First-principles data

When CaRhBi2 (Cmcm) is calculated with r2SCAN+rVV10, the ΔEf is -0.53 eV per atom.

We ran the study of adsorption in HSE06 (starting from r2SCAN's structures) on a (0001) slab of P1 Se2 Zr2 (No. 166) and found that its H adsorption energy (HSE06) is 0.90 eV.

We ran DFT (r2SCAN) on Ba2ZnSe3 (Pnma) and found that its Wulff shape elongation is 1.16, its flatness of the Wulff polyhedron is 1.04, its surface area fraction of the dominant form on the equilibrium crystal shape is 44 %, its average surface energy γ_avg of the Wulff particle is 0.421 J/m², its 5 nm particle formation energy is -1.775 eV per atom and its equilibrium crystal shape (ECS) sphericity Ψ is 0.89.

When Ta1 Te5 (No. 63) is calculated with vdW-DF-cx, the magnetization M is 0.00 μB per atom.

When a (211) slab of F5 Li1 U1 (No. 88) is calculated with r2SCAN+rVV10, the surface energy σ is 0.70 J/m².

When the (110) surface of Ta3Ge (P42/n) is calculated with DFT (r2SCAN) (remark: on (110), next to Ta), the kinetic barrier to dissociation of surface-bound H₂O with the r2SCAN meta-GGA is 0.39 eV, the EFS(H₂O dissociation, adjacent fragments, r²SCAN) is -2.60 eV and the transition-state energy ETS for dissociative adsorption of H₂O (r²SCAN) is -0.582 eV.

When La1 Mg1 O6 Sr1 Ta1 (No. 4) is calculated with DFT (r2SCAN), the ΔEf is -3.41 eV per atom.

When NaCHN₄·H₂O (No. 51) is calculated with r2SCAN+rVV10, the D_calc is 1.82 g/cc, the energy relative to the most stable decomposition products is 197 meV/atom and the atomization energy per atom is 4.21 eV per atom.